Calculated properties

the gas-phase reaction Hf(CH3O)3Cp + SiH(OSiH3)3 → Hf(Si(OSiH3)3)(CH3O)2Cp + CH3OH, second reactant: a molecular model of a hydride; surface modeled: silica
functional: ωB97X-D3(BJ)
298 K reaction entropy at 1 bar: -27.0 J/(mol K)

β-Si3N4 (space group P63/m), Si-site Rh, charge 0, spin 1/2, about Cs symmetry, nucleus: Si with 4 N at 1.71 to 1.75 Å, 2.96 Å from the atom with the most spin, mean of 2 alike
functional: DD-PBE0 on HSE06 geometries
N↑ − N↓ in the atom's Voronoi cell: 0.003 electrons

isolated Br atom on a free-standing pristine graphene sheet
functional: transition-state theory on RPBE-D3(0) on r2SCAN+rVV10 geometries
remark: not checked against measurements; bonds of the sheet break open; the atom probably desorbs more easily than it passes; rough, by a factor of ten or more; no tunnelling
log10 of the jump frequency in s⁻¹ from the landing site over the through-membrane barrier at 25 °C: -222.5
log10 of the jump frequency in s⁻¹ from the landing site over the through-membrane barrier at 400 °C: -92.3

the reaction MoCp2Cl2* → MoCpCl2* + (Cp)* on Mo(110) precovered with 5.7 CH3 per nm², 1.75 nm² cell
functional: harmonic transition-state theory on rev-vdW-DF2
remark: this method missed its lab check on clean surfaces' barriers; an adsorbed state may be short-lived; no saddle, and the path may rise further; may be too fast, as any rise to the separated fragments isn't counted
200 °C forward rate constant, log10(k/s⁻¹): 5.8
300 °C forward rate constant, log10(k/s⁻¹): 7.1
400 °C forward rate constant, log10(k/s⁻¹): 8.1

WC (space group P-6m2), WC prototype, [2-1-10] compression, all other stresses zero
functional: DFT-r2SCAN
transverse strain along [0001] at 12% compressive strain: 1.8 %
transverse strain along [0001] at 14% compressive strain: 2.3 %
transverse strain along [0001] at 16% compressive strain: 2.8 %
transverse strain along [0001] at 18% compressive strain: 3.7 %
transverse strain along [0001] at 20% compressive strain: 5.6 %

pristine m-WO3(001) surface, band of the W-O stretch of O bonded to Hf and W (one mode per cell) at the reacting site after the step HfCl4 → HfCl3* + Cl*, cell area 1.1 nm²
functional: r2SCAN+rVV10
remark: not checked against measurements; the product may have lower forms
surface-normal component of the infrared intensity per cell: 95 km/mol

ZrSi2 (space group Cmcm), Na migration by the interstitial mechanism, axes c < a < b
functional: DFT-r2SCAN
net Bader charge of the Na atom in the transition state: 0.69 e
m_Na at the TS: 0 μB
relaxation volume at the saddle point: 25.0 Å³
minimum Na-Si distance at the transition state: 2.39 Å
minimum Na-Zr distance at the transition state: 2.83 Å

SiO2 on (1-100) 4H-SiC, added C atom (bonded to 1 O at 1.15 Å and 1 C at 1.29 Å with an angle of 175°; 1.6 Å into the amorphous SiO2 from the interface) at interstitial C (charge +2; 1.6 Å into the amorphous SiO2 from the interface) in a stack
functional: DFT-HSE06
remark: one small model of the interface; includes a wider rearrangement of the stack; atoms move off their sites
ground-state IAO charge of C: 0.48 e

TiB2 (space group P6/mmm), vacancy-assisted Ta migration, occupying the Ti lattice site, associated with a missing Ti atom
functional: PBEsol on r2SCAN geometries
remark: not checked against measurements; activation energies built on it missed their lab check
migration barrier within the (001) plane: 7.78 eV
upper bound on the migration barrier for three-dimensional diffusion: 10.93 eV
energy of the highest solute–vacancy exchange transition state above the lowest-energy solute–vacancy pair: 7.78 eV

clean Si(100) with a buckled-dimer p(2×2) reconstruction, reaction AlMe2* → AlMe* + Me* (further dissociation; following AlMe3 → AlMe2* + Me*; the grafted Al is bonded to two Si of the surface), 1.18 nm² supercell
functional: transition-state theory on r2SCAN+rVV10
remark: not checked against measurements
common logarithm of the barrier-crossing rate coefficient in s⁻¹ at 100 °C: 5.6
common logarithm of the barrier-crossing rate coefficient in s⁻¹ at 200 °C: 7.2
common logarithm of the barrier-crossing rate coefficient in s⁻¹ at 300 °C: 8.2
common logarithm of the barrier-crossing rate coefficient in s⁻¹ at 400 °C: 8.9

gas-phase dissociation PdMe2(PMe3) → PdMe(PMe3) + CH3
functional: PBE0-D3(BJ)//ωB97X-D3(BJ)
remark: not checked against measurements
D_0: 1.93 eV

Al- and Ta-codoped o-HfO2 (Pca2₁), Al at 6.25% and Ta at 6.25% of the cation sublattice, (001) thin film, in-plane biaxial strain 0%, one Hf28Al2Ta2O64 quasirandom supercell, homogeneous ferroelectric switching with the path passing through the tetragonal polymorph
functional: r2SCAN+rVV10
remark: the tetragonal structure is distorted
saddle-point volume per cation site: 32.86 Å³
calculated band gap E_g (at the transition state): 4.41 eV

Si substituting for Hf paired with an O vacancy at the 180° domain wall on (010) in polar orthorhombic (Pca2₁) HfO2, wall: tetragonal pattern retained and polar layers in register, charge: 0, defect positions: (0, 0, 0) and (0.25, -0.25, 0.25) in nonpolar parent cell, site: O (CN 3), wall area per complex: 53 Å²
functional: r2SCAN on r2SCAN+rVV10 geometries
remark: not checked against measurements; the defect partly reverses its neighbours; the wall slides freely from some places
defect-to-DW binding energy (positive means attraction): 0.780 eV

Si–H-terminated 4H-SiC(0001) (one H on each outermost Si), recoil ejection of SiH from the surface, kick 50° from the outward normal at a random open azimuth to the group SiH as a whole, which has 3 Si-C bonds to the surface and whose Si lies 1.49 Å below the highest atom, 0.98 nm² cell at 0 K, one trajectory after a recoil of 14.91 eV
functional: r2SCAN molecular dynamics
ΔE_pot at 8.36 fs: 3.84 eV
ΔE_pot at 17.41 fs: 7.81 eV
ΔE_pot at 29.84 fs: 9.57 eV
ΔE_pot at 43.39 fs: 10.08 eV
ΔE_pot at 59.97 fs: 10.19 eV
ΔE_pot at 78.38 fs: 10.75 eV

Ti5Si3 (space group P63/mcm), added Ti atom, having taken the site of one Si, which it pushed off
functional: PBEsol + dilute-defect thermodynamics
remark: not checked against measurements
low-temperature effective formation energy at exact stoichiometry: 2.50 eV

NH2 adsorbed on Ge(100)-(2×1), with one SH and one H on each dimer, and every SH on the same side of the row, coverage 0.78 per nm², reacted: NH3 (with H from the surface, on Ge)
functional: rev-vdW-DF2//r2SCAN+rVV10
remark: not checked against measurements; electrons probably enter the slab's conduction band, so it's sensitive to the cell and method; other products may be lower
reaction energy for chemisorption from the gas, with reaction at the surface (negative = exothermic): -2.51 eV

amorphous In-Zn oxide (In:Zn = 1:5), H atom (neighbours Zn at 1.61 Å (which has 3 O), Zn at 1.73 Å (3 O); nearest O at 2.54 and 2.71 Å) at an O vacancy holding one H (charge +1; as H on metal; the missing O was bonded to 1 In and 3 Zn; nearest metals Zn at 2.1 Å, Zn at 2.2 Å, Zn at 2.4 Å, In at 2.4 Å and Zn at 3.1 Å)
functional: DFT-r2SCAN
remark: such values missed their lab check, which had only other elements; a learned potential made the glass
C_Q(²H): 0.061 MHz
electric field gradient asymmetry parameter: 0.54

a (111) superlattice of rock-salt MgO and ZnO, 2 and 2 cation planes in turn, stress-free
functional: r2SCAN+rVV10
remark: not checked against measurements
energy with respect to 0.5 rock-salt MgO + 0.5 wurtzite ZnO: 75.1 meV per formula unit

bare NiSi(010), in the setting Pnma, whose b is the shortest axis, surface Ni atom (bonded to 4 Si, and to Mg of the adsorbate; level with the adsorbate-free surface's top heavy atom) beside adsorbed MgCp2 (with a ligand detached from its metal), coverage 0.89 per nm²
functional: PBEsol ΔSCF on r2SCAN+rVV10 geometries
remark: its lab check passed, but had no case like this; the thin slab distorts; the surface is metastable, as it has a lower form; partly dissociated, with a bond stretched by over 18%; at best metastable, as a reacted form is lower
Ni 2p3/2 core-level shift with respect to the substrate line: -0.66 eV

H diffusion along the coincidence interface of Rh(111) with TiN(001), matched at 16:11 surface cells, rotated by 4.3°, TiN strained by 2.4% and -0.8%
functional: DFT-r2SCAN
remark: this method missed its lab check; an idealized interface
segregation energy from the energetically most favorable site in bulk rhodium (negative if exothermic): -0.24 eV

HfO2 (space group Pca21), O vacancy paired with Hf-site Mg, charge state -1, total spin 1/2, O site with CN = 3 (avg. O–Hf 2.10 Å), point group ≈ C1
functional: DFT-HSE06
remark: the electron may be partly the host's own
total spin population on the Hf atoms: 0.50 electrons
total spin population on the Mg atoms: 0.13 electrons
total spin population on the O atoms: 0.37 electrons

OH-terminated m-ZrO2(-111) (4.5 bridging OH nm⁻²), C atom (bonded to 3 H and Ga; C-Ga 1.98 Å) of intact adsorbed GaMe3, adsorbed at a surface density of 0.75 × 10¹⁴ per cm²
functional: r2SCAN ΔSCF on r2SCAN+rVV10 geometries
remark: not checked against measurements; a bond of the surface opens
C 1s binding energy shift with respect to C bound to 3 H and one Ga in gaseous trimethylgallium: -1.72 eV
ground-state (initial-state) contribution to the C 1s CLS relative to C bonded to 3 H and Ga in gas-phase GaMe3: -0.81 eV
final-state (screening) contribution to the C 1s core-level shift relative to C bonded to 3 H and Ga in gaseous GaMe3: -0.91 eV

a-InGaZnO (In:Ga:Zn = 3:1:2), Ga atom (bonded to 4 O; 3.31 Å from the defect) at an O vacancy holding one H (charge -1; as H on metal; the missing O was bonded to 1 In and 2 Zn; nearest metals Zn at 1.8 Å, In at 1.9 Å, Zn at 1.9 Å, In at 3.1 Å and Ga at 3.5 Å)
functional: LAK on r2SCAN geometries
remark: such values missed their lab check; a learned potential made the glass; it may ionize in a larger cell; metals trap two of the electrons, and in HSE06 such forms are almost never as stable as charge +1
quadrupole interaction constant C_Q of the ⁷¹Ga nucleus: 18.9 MHz

a single Y adatom on bare TiN(111), ending in Ti
functional: transition-state theory on r2SCAN+rVV10 with rev-vdW-DF2's prefactor
remark: this method missed its lab check on barriers; the program warned about an electronic state; the slab's magnetism may be an artefact; only a scale, as the barrier is under 3 kT
k_hop per path along the easiest direction (T = 25 °C): 5.1e+10 s⁻¹
k_hop per path along the easiest direction (T = 100 °C): 9.2e+10 s⁻¹
k_hop per path along the easiest direction (T = 250 °C): 1.8e+11 s⁻¹
k_hop per path along the easiest direction (T = 400 °C): 2.6e+11 s⁻¹

the gas-phase protolysis InCp + N2H4 → In(NH2NH) + CpH
functional: transition-state theory with Eckart tunneling on PBE0-D3(BJ)//ωB97X-D3(BJ)
remark: the same calculation in ωB97M-V missed its lab check on rates
log₁₀[k_∞(100 °C)/(cm³ molec⁻¹ s⁻¹)]: -26.8
log₁₀[k_∞(200 °C)/(cm³ molec⁻¹ s⁻¹)]: -24.0
log₁₀[k_∞(300 °C)/(cm³ molec⁻¹ s⁻¹)]: -22.1
log₁₀[k_∞(400 °C)/(cm³ molec⁻¹ s⁻¹)]: -20.8

F⁻-induced scission of the Si-Cl bond of the halogen-etched Si model cluster SiH(SiH3)2-Cl in water, 3 added explicit waters, c(etchant) = 1 mol/L, along the associative path
functional: B3LYP-D4/C-PCM
remark: this method missed its lab check; rough, as its top isn't a saddle
Gibbs energy change at 25 °C on going from the structure at the foot of the ωB97M-V barrier to the one at its top: 44.9 kJ/mol

aqueous Ti–N bond scission via acid hydrolysis with H3O⁺ in a TiF3-NHTi(OH)3 cluster representing the oxidized surface of titanium nitride, 1 M etchant, +3 explicit H2O, hydrolytic cleavage
functional: ωB97M-V/C-PCM//B3LYP-D4
remark: this method missed its lab check; includes the metal's uptake of water; the metal may hold too few waters; forms with a further bridge, which can be much lower, were left out
reactant-complex free energy at 25 °C, referenced to the free reactants: -96.4 kJ/mol
relative free energy of the transition state with respect to the separated reactants, Ti-N scission and H transfer at 25 °C: -55.2 kJ/mol
ΔG_PC relative to isolated reactants (T = 25 °C): -151.8 kJ/mol

polar Pca2₁ phase of HfO2 with 6.25 cat.% Ti, Hf30Ti2O64 SQS supercell, one configuration, matched to the polar phase's (001) plane at 0% biaxial strain, own lowest-energy orientation
functional: DFT-PBEsol
remark: not checked against measurements
pseudocubic lattice parameter, shortest axis: 4.999 Å
intermediate-length cell edge in the pseudocubic setting: 5.028 Å
longest cell edge in the pseudocubic setting: 5.219 Å

Hf0.5Zr0.5O2 + 6.25 at.% Mg (cation basis), orthorhombic Pbca, antipolar, with 3.12% of O sites empty to balance the dopant charge, Hf15Zr15Mg2O62 SQS supercell, one configuration, matched to the polar phase's (001) plane at -2% biaxial strain, own lowest-energy orientation
functional: DFT-PBEsol
remark: not checked against measurements
pseudocubic lattice parameter, shortest axis: 4.939 Å
intermediate-length cell edge in the pseudocubic setting: 5.110 Å
longest cell edge in the pseudocubic setting: 5.215 Å

O vacancy with 2 added H atoms near the amorphous ZrO2/amorphous SiO2 interface, within non-crystalline ZrO2, 1.2 Å from interface no. 1
functional: HISS
remark: one site in one model; not checked against measurements
binding energy of 2 H relative to free atoms (positive = bound), in charge state +1 before and after: 4.84 eV
binding energy of 2 H relative to free atoms (positive = bound), in charge state 0 before and after: 5.94 eV
total detachment energy of 2 H to free atoms, Fermi level at the conduction band edge of amorphous ZrO2: 5.94 eV

amorphous ternary oxide containing gallium and zinc in a mole ratio of 2 to 1, Zn atom (bonded to 5 O; to 3 O without the defect; 2.54 Å from the defect) at an O vacancy (charge +2; the missing O was bonded to 2 Ga and 1 Zn; nearest metals Ga at 1.9 Å, Ga at 2.2 Å, Zn at 2.5 Å, Ga at 3.4 Å and Ga at 3.5 Å)
functional: LAK on r2SCAN geometries
remark: such values missed their lab check; a learned potential made the glass
⁶⁷Zn C_Q: 19.7 MHz

W (space group Im-3m), periodically ordered alloy containing 1 In_W per 16 W lattice sites, neutral W15In supercell, space group Pm-3m, uniaxial tension along [100], transverse stresses relaxed
functional: RPBE
σ_true at 1% tensile strain: 3.19 GPa
σ_true at 2.5% tensile strain: 7.55 GPa
σ_true at 5% tensile strain: 13.6 GPa
σ_true at 7.5% tensile strain: 17.7 GPa
σ_true at 10% tensile strain: 19.7 GPa
σ_true at 12.5% tensile strain: 20.3 GPa